Simulation summary

## Zr2MoGe2 (P4/mbm)
PET-OMat-S (machine-learned potential) results
shear modulus (Hill average): 92.69 GPa
Young's modulus (Hill average): 229.7 GPa
elastic constant C11: 266.3 GPa
elastic constant C12: 110.3 GPa
elastic constant C13: 88.48 GPa
elastic constant C33: 223.5 GPa

## BaCaZn2Ge2 (P-3m1)
PET-OMAD-S (machine-learned potential) results
shear modulus (Hill average): 34.97 GPa
Young's modulus (Hill average): 83.86 GPa
elastic constant C11: 124.4 GPa
elastic constant C12: 22.19 GPa
elastic constant C13: 29.02 GPa
elastic constant C33: 47.59 GPa

## BaAg2SnS2Se2 (C2)
PET-OMat-S+D3(BJ) (machine-learned potential) results
shear modulus (Hill average): 15.42 GPa
Young's modulus (Hill average): 40.73 GPa
Poisson's ratio (Hill average): 0.320
longitudinal speed of sound in a polycrystal: 3.253 km/s
transverse speed of sound in a polycrystal: 1.672 km/s
elastic Debye temperature: 187.9 K

## YAgAl (P-6m2)
MACE-MPA-0 (machine-learned potential) results
shear modulus (Hill average): 37.39 GPa
Young's modulus (Hill average): 94.18 GPa
elastic constant C11: 129.6 GPa
elastic constant C12: 52.00 GPa
elastic constant C13: 40.55 GPa
elastic constant C33: 81.32 GPa

## MnFe7B8 (Cm)
PET-OMat-S (machine-learned potential) results
shear modulus (Hill average): 146.8 GPa
Young's modulus (Hill average): 367.7 GPa
highest zone-centre vibration of the computed cell: 760.0 cm⁻¹
energy of mixing from MnB and FeB in the Pnma structure: 2.269 meV/atom
Poisson's ratio (Hill average): 0.252
longitudinal speed of sound in a polycrystal: 8.024 km/s

## Sc2Ni6Si (P-3m1)
PET-OMat-S (machine-learned potential) results
shear modulus (Hill average): 41.54 GPa
Young's modulus (Hill average): 114.5 GPa
elastic constant C11: 254.7 GPa
elastic constant C12: 94.75 GPa
elastic constant C13: 118.1 GPa
elastic constant C33: 232.2 GPa

## CsZnAs (P-6m2)
PET-OMat-S (machine-learned potential) results
shear modulus (Hill average): 16.01 GPa
Young's modulus (Hill average): 39.89 GPa
elastic constant C11: 66.58 GPa
elastic constant C12: 19.63 GPa
elastic constant C13: 7.45 GPa
elastic constant C33: 42.37 GPa

## Mn6CoNiP8 (Cm)
MACE-MPA-0 (machine-learned potential) results
shear modulus (Hill average): 127.5 GPa
Young's modulus (Hill average): 312.8 GPa
highest zone-centre vibration of the computed cell: 345.8 cm⁻¹
energy of mixing from Mn3NiP4 and Mn3CoP4 in the Pm structure: 0.729 meV/atom
Poisson's ratio (Hill average): 0.227
longitudinal speed of sound in a polycrystal: 7.542 km/s

## RbLiZnSe2 (I-4m2)
DFT-PBEsol results
shear modulus (Hill average): 17.97 GPa
Young's modulus (Hill average): 44.62 GPa
elastic constant C11: 69.19 GPa
elastic constant C12: 9.71 GPa
elastic constant C13: 15.16 GPa
elastic constant C33: 44.06 GPa

## Pu2TaRh9 (P-3m1)
PET-OMat-S (machine-learned potential) results
shear modulus (Hill average): 87.07 GPa
Young's modulus (Hill average): 232.1 GPa
highest zone-centre vibration of the computed cell: 215.3 cm⁻¹
energy of mixing from PuRh3 and TaRh3 in the Pm-3m structure: 142.0 meV/atom
Poisson's ratio (Hill average): 0.333
longitudinal speed of sound in a polycrystal: 4.970 km/s

## Ta3VIr2Co4 (Amm2)
PET-OMat-S (machine-learned potential) results
shear modulus (Hill average): 92.35 GPa
Young's modulus (Hill average): 245.5 GPa
highest zone-centre vibration of the computed cell: 328.4 cm⁻¹
energy of mixing from Ta2IrCo2 and V2IrCo2 in the P4/mbm structure: 11.91 meV/atom
Poisson's ratio (Hill average): 0.329
longitudinal speed of sound in a polycrystal: 4.967 km/s

## Ru2Ge (Pnma)
PET-OMat-S (machine-learned potential) results
shear modulus (Hill average): 85.60 GPa
Young's modulus (Hill average): 228.1 GPa
highest zone-centre vibration of the computed cell: 274.9 cm⁻¹
Poisson's ratio (Hill average): 0.332
longitudinal speed of sound in a polycrystal: 5.604 km/s
transverse speed of sound in a polycrystal: 2.810 km/s